crystal & system & method & remark & mean length of the Y atom's bonds to the host (in the top atomic layer (a covered site)) [Å] & average Y–host bond length at a threefold site of the top atomic layer [angstrom] & average Y–host bond length for Y in the third atomic layer [angstrom] & average Y bond length to host neighbours, 5th atomic layer [angstrom] \\
\hline
GaN(0001):H & neutral Y atom on Ga's site, 3/4 ML H, 1.05 nm² supercell & r²SCAN+rVV10 & includes a rearrangement of the surface & 2.27 & 2.21 & 2.20 & 2.20 \\